Calculated properties

MgPbS2 (R-3m, no. 166) was studied in r2SCAN meta-GGA, where its theoretical lowest direct band-gap energy E_dir equals 1.900 eV.